DFT results

Crystal & Space group & Case & Functional & Remark & Result \\
\hline
amorphous indium gallium zinc oxide with an atomic ratio of In:Ga:Zn = 1:2:1 & - & Ga atom (bonded to 4 O; 3.55 Å from the defect) at interstitial H (charge -1; as H on metal; nearest metals Zn at 1.6 Å, Ga at 1.8 Å, Ga at 2.6 Å, Ga at 3.2 Å and In at 3.2 Å) & r²SCAN & not checked against measurements; a learned potential made the glass; usually not the lowest form at this charge; includes a lasting rearrangement of the glass; without the cell's charged background, about 0.2 eV higher per unit of positive charge; with the core hole its sign may differ & initial-state Ga 1s core-level binding energy shift relative to the Ga average in the defect-free film -0.07 eV; ΔE_B(Ga 1s, initial state) with respect to the same site in the defect-free cell -0.32 eV \\
corundum (Al2O3) & - & Ca incorporated on the Al sublattice complexed with Cl incorporated on the O sublattice, lowest-energy structure taken separately for each charge & r²SCAN & the supercell may bias an open shell's anisotropy; not checked against measurements & lowest principal value of the defect elastic dipole, q = +1, Fermi energy at the valence-band maximum (expansion positive) 29.0 eV; intermediate principal double-force moment of the defect (elastic dipole, positive = expansive), charge +1, Fermi level at the top of the valence band 34.2 eV; largest principal value of the elastic dipole tensor in charge state +1 with the Fermi level at the VBM (positive for lattice expansion) 46.3 eV \\
initial complex of GeCl(CH3)3 with Al(CH3)3 on the gas-phase ligand-exchange pathway to Ge(CH3)4 + Al(CH3)2Cl & - & total electron spin 0 & PBE0-D3(BJ)//ωB97X-D3(BJ) & not checked against measurements & ΔH(298 K) relative to separated reactants -43.9 kJ/mol \\
amorphous oxide of In and Zn in the atomic ratio 1:2 & - & Zn atom (bonded to 4 O; 3.99 Å from the defect) at an O vacancy with one H 2.6 Å away (charge -1; as H on metal; the missing O was bonded to 2 In and 1 Zn; the metals nearest to the vacant site are Zn at 1.7 Å, In at 1.7 Å, In at 1.9 Å, In at 3.2 Å and Zn at 3.7 Å) & HSE06 on r2SCAN geometries & such values missed their lab check; a learned potential made the glass; metals trap two of the electrons, and in HSE06 such forms are almost never as stable as charge +1 & ⁶⁷Zn quadrupolar coupling constant C_Q 18.5 MHz \\
Si(111), with one H on each top Si atom, then modified (added HF: 1.7 per nm²) & - & recoil ejection of Si(SiH)F2 from the surface, kick along the outward normal to the group Si(SiH)F2 as a whole, which has 3 Si-Si bonds to the surface and whose Si lies 2.98 Å below the highest atom, 1.15 nm² cell at 0 K, one trajectory after a recoil of 24.88 eV & r2SCAN molecular dynamics & - & vertical displacement of Si(SiH)F2 at 7.59 fs 0.540 Å; vertical displacement of Si(SiH)F2 at 15.17 fs 1.05 Å; vertical displacement of Si(SiH)F2 at 22.83 fs 1.55 Å; vertical displacement of Si(SiH)F2 at 30.54 fs 2.02 Å; vertical displacement of Si(SiH)F2 at 39.55 fs 2.54 Å; vertical displacement of Si(SiH)F2 at 48.66 fs 3.05 Å \\
beta-Ga2O3 & C2/m & Li on Ga's site next to a vacancy of O, on the Ga site with 4 O neighbours at a mean 1.84 Å and the O site with 3 Ga neighbours at a mean 1.91 Å, net spin 1 μB at charge +1 and 0 μB at charge 0 & HISS & the host also self-traps holes; such barriers missed their lab check, and real ones can be far lower & nonradiative hole capture barrier in the Marcus approximation, charge state 0 before capture 0.00 eV \\
free-standing (011) slab of polar orthorhombic (Pca21) HfO2 with 6 cation layers & - & polar direction c, 37 Å² surface cell with 1 F⁻ attached to the positive face and 1 O exchanged for F on the negative face & r2SCAN+rVV10 & not checked against measurements; the bare film is only metastable & total-energy change from the pristine slab per charge pair introduced at the surfaces, with HF as reactant and H2O as product (negative = exothermic) -4.453 eV; IP − IP_bare (each from the bulk valence band edge and averaged over both faces) 1.04 eV \\
reaction Pt(PF3)2* → Pt(PF3)* + PF3* on Si-terminated PtSi(011) (axes b < a < c) precovered with 10.1 Si per nm² & - & lateral cell area: 1.58 nm² & RPBE//rev-vdW-DF2 & this method puts whole depositions too far uphill & energy of reaction with all species adsorbed separately 0.34 eV \\
wurtzite GaN with Sb on 16.7% of the cation sites & - & stress-free, one quasi-random Ga40Sb8N48 cell & LDA & the same calculation in HSE06 missed its lab check & calculated energy gap (counting any defect levels) 0.4 eV \\
amorphous oxide of Ga and Zn in the atomic ratio 2:1 & - & O atom (neighbours Ga at 1.87 Å (which has 5 O), Zn at 1.87 Å (3 O), Zn at 1.93 Å (4 O)), defect-free quenched configuration #2, spectral broadening 1 eV, measured ZnO peak used as the energy calibration standard & LAK with a full core hole on r2SCAN geometries & not checked against measurements; a learned potential made the glass & O K-edge XANES peak height (absolute cross section, peak 1 of 3) 0.85 Mb; O K-edge XAS peak cross-section (peak 2 of 3) 0.82 Mb; O K-edge XAS peak height (absolute cross section, 3rd of 3 peaks) 0.59 Mb \\
near-interface Hf-O bond (regular, non-defective) in the HfO2/InAs(001) stack with the In-terminated substrate & - & 3.2 Å into the amorphous HfO2 from interface 1, the upper cation-terminated (001) face of InAs against HfO2, total charge 0, reaction: among the atoms of Hf-O + H2, a step that breaks In-O, In-O, O-Hf, O-Hf, Hf-O and H-H and forms In-O, In-H, O-Hf, O-H, O-Hf, Hf-O and Hf-O & RPBE + transition-state theory with a kT/h prefactor & one path at one site in one model; a more direct path may be much lower; not checked against measurements & log10 of the forward rate constant (s⁻¹) from the ZPE-corrected barrier at 125 °C 5.5; log10 of the forward rate constant (s⁻¹) from the ZPE-corrected barrier at 400 °C 8.8; zero-point-corrected log10 of the reverse reaction rate in s⁻¹ at 125 °C 8.6; zero-point-corrected log10 of the reverse reaction rate in s⁻¹ at 400 °C 10.6 \\
gas-phase dissociation TaO(OH)(OtBu)2 → TaO(OH)(OtBu) + OtBu & - & - & B2GP-PLYP-D3(BJ)//ωB97X-D3(BJ) & not checked against measurements & bond dissociation energy (BDE) at 0 K 5.33 eV \\
gas-phase dissociative ionization e⁻ + PdCpH → PdH + Cp⁺ + 2 e⁻ & - & - & PBE0-D3(BJ)//ωB97X-D3(BJ) & not checked against measurements & thermochemical threshold E_th(0 K) 10.19 eV \\
single adatom of Ru at a step of type A (square microfacet) on Ru(0001), its edge row having W in every third site & - & - & transition-state theory on RPBE with PBEsol's prefactor & the same calculation in r2SCAN+rVV10 missed its lab check on barriers; the added element's arrangement is assumed; the prefactor is assumed, and may be tenfold off & single-path rate of adatom descent at the step via atomic exchange at 25 °C 16 s⁻¹; single-path rate of adatom descent at the step via atomic exchange at 100 °C 3000 s⁻¹; single-path rate of adatom descent at the step via atomic exchange at 250 °C 1.2e+06 s⁻¹; single-path rate of adatom descent at the step via atomic exchange at 400 °C 3.3e+07 s⁻¹ \\
antipolar orthorhombic (Pbca) HfO2 with Y on 12.5% of the cation sites and compensating vacancies on 3.12% of the O sites, with the dopants clustered on neighbouring sites & - & stress-free, Hf28Y4O62 cell & r2SCAN+rVV10 & - & effective number of nearest neighbors of Y 6.4; average bond distance of Y to its bonded neighbors 2.271 Å; effective number of nearest neighbors of Hf 6.5; average bond distance of Hf to its bonded neighbors 2.123 Å; effective number of nearest neighbors of O 3.4; average bond distance of O to its bonded neighbors 2.134 Å \\
F adsorbed on clean GaAs(110), coverage 11.8 nm⁻² & - & removal of one surface atom as GaF(g), A = 1.35 nm² per surface cell & rev-vdW-DF2//r2SCAN+rVV10 & not checked against measurements; a rebuilt layer, which a real surface needn't reach; an upper bound & minimum removal energy over the sites sampled, any ligands coming from the surface 3.00 eV \\